{"formula": "low-density a-InGaZnO4 model with ρ = 5.53 g·cm⁻³", "case": "O atom (bonded to 2 In and 1 Ga; 3.99 Å from the defect) at an O vacancy holding two H (charge 0; as two H on metals; the missing O was bonded to 1 Ga and 2 Zn; nearest metals Zn at 1.7 Å, Ga at 2.2 Å, Zn at 2.6 Å, Zn at 3.3 Å and Ga at 3.7 Å)", "xc": "HSE06 on r2SCAN geometries", "remark": "such values missed their lab check; a learned potential made the glass; includes a lasting rearrangement of the glass", "¹⁷O quadrupole coupling constant (C_Q) [MHz]": 6.24}